Task: estimate the r²SCAN result for tetragonal ScZr₂NbO (scandium zirconium niobium oxide) [P4/mmm].
Answer: field gradient Vzz (O) -2.19 ×10²¹ V/m², field gradient's asymmetry (O) 0.00, quadrupole coupling size (O) 1.36 MHz and highest NQR line (O) 0.407 MHz

Q: What does r2SCAN+U give for tetragonal K₂CoWO₂(PO₄)₂ [P4₁2₁2]?
A: The field gradient Vzz (K) is -3.21 ×10²¹ V/m², the field gradient's asymmetry (K) is 0.60, the quadrupole coupling size (K) is 4.68 MHz, the highest NQR line (K) is 2.48 MHz, the field gradient Vzz (Co) is 9.48 ×10²¹ V/m² and the field gradient's asymmetry (Co) is 0.20.

Q: What does r2SCAN+rVV10 give for triclinic C₁₃H₁₅CuN₃O₆S [P-1]?
A: The field gradient Vzz (Cu) is -9.62 ×10²¹ V/m², the field gradient's asymmetry (Cu) is 0.24, the quadrupole coupling size (Cu) is 51.2 MHz, the highest NQR line (Cu) is 25.8 MHz, the field gradient Vzz (S) is 1.22 ×10²¹ V/m² and the field gradient's asymmetry (S) is 0.78.

Task: estimate the r2SCAN+rVV10 result for orthorhombic Cs₂AgVSe₄ (cesium silver vanadium selenide) [Fddd].
Answer: field gradient Vzz (Cs) 1.68 ×10²¹ V/m², field gradient's asymmetry (Cs) 0.86, quadrupole coupling size (Cs) 0.139 MHz, highest NQR line (Cs) 0.027 MHz, field gradient Vzz (Ag) -4.57 ×10²¹ V/m² and field gradient's asymmetry (Ag) 0.23

Task: estimate the r²SCAN result for orthorhombic diiron boride (Fe₂B) [Fddd].
Answer: field gradient Vzz (B) 0.90 ×10²¹ V/m², field gradient's asymmetry (B) 0.08, quadrupole coupling size (B) 0.886 MHz and highest NQR line (B) 0.443 MHz

Q: What does r²SCAN give for orthorhombic PuRu₂SiC [Cmcm]?
A: The field gradient Vzz (C) is -2.66 ×10²¹ V/m² and the field gradient's asymmetry (C) is 0.23.

Q: What does r²SCAN give for monoclinic CoPdAs₄ (cobalt palladium arsenide) [P2/m]?
A: The field gradient Vzz (Co) is -1.21 ×10²¹ V/m², the field gradient's asymmetry (Co) is 0.18, the quadrupole coupling size (Co) is 12.3 MHz and the highest NQR line (Co) is 2.62 MHz.

Q: What does r²SCAN give for monoclinic Y₄AlSiO₈N [P2₁/c]?
A: The field gradient Vzz (N) is 1.06 ×10²¹ V/m², the field gradient's asymmetry (N) is 0.89, the quadrupole coupling size (N) is 0.526 MHz and the highest NQR line (N) is 0.511 MHz.

Task: estimate the r²SCAN result for orthorhombic intermetallic MnFe₆Ga₆ [Immm].
Answer: field gradient Vzz (Mn) 0.90 ×10²¹ V/m², field gradient's asymmetry (Mn) 0.83, quadrupole coupling size (Mn) 7.16 MHz and highest NQR line (Mn) 1.95 MHz

Task: estimate the r2SCAN+rVV10 result for orthorhombic Y₆AgSe₄ (yttrium silver selenide) [Cmcm].
Answer: field gradient Vzz (Ag) -7.60 ×10²¹ V/m² and field gradient's asymmetry (Ag) 0.27

Q: What does r²SCAN give for Cu2V7S12 [P-1]?
A: The field gradient Vzz (Cu) is 1.71 ×10²¹ V/m², the field gradient's asymmetry (Cu) is 0.85, the quadrupole coupling size (Cu) is 9.12 MHz and the highest NQR line (Cu) is 5.08 MHz.

Task: estimate the r²SCAN result for orthorhombic Zr₃AlO (zirconium aluminum oxide) [Cmcm].
Answer: field gradient Vzz (Al) 2.35 ×10²¹ V/m², field gradient's asymmetry (Al) 0.66, quadrupole coupling size (Al) 8.33 MHz, highest NQR line (Al) 2.33 MHz, field gradient Vzz (O) 1.40 ×10²¹ V/m² and field gradient's asymmetry (O) 0.83

Q: What does r²SCAN give for orthorhombic intermetallic ScRhAl₂ [Cmcm]?
A: The field gradient Vzz (Sc) is -4.12 ×10²¹ V/m², the field gradient's asymmetry (Sc) is 0.76, the quadrupole coupling size (Sc) is 21.9 MHz, the highest NQR line (Sc) is 4.40 MHz, the field gradient Vzz (Rh) is -4.33 ×10²¹ V/m² and the field gradient's asymmetry (Rh) is 0.81.

Task: estimate the r²SCAN result for monoclinic intermetallic La₂AgAl₂ [C2/m].
Answer: field gradient Vzz (Ag) 18.1 ×10²¹ V/m² and field gradient's asymmetry (Ag) 0.02

Q: What does r²SCAN give for tetragonal intermetallic SrCuGa₃ [I4mm]?
A: The field gradient Vzz (Sr) is 3.24 ×10²¹ V/m², the field gradient's asymmetry (Sr) is 0.00, the quadrupole coupling size (Sr) is 23.9 MHz, the highest NQR line (Sr) is 3.98 MHz, the field gradient Vzz (Cu) is -1.18 ×10²¹ V/m² and the field gradient's asymmetry (Cu) is 0.00.

Q: What does r²SCAN give for hexagonal TiNbSnB (titanium niobium tin boride) [P-6m2]?
A: The field gradient Vzz (Ti) is 1.96 ×10²¹ V/m², the field gradient's asymmetry (Ti) is 0.00, the quadrupole coupling size (Ti) is 11.7 MHz, the highest NQR line (Ti) is 2.50 MHz, the field gradient Vzz (Nb) is 3.78 ×10²¹ V/m² and the field gradient's asymmetry (Nb) is 0.00.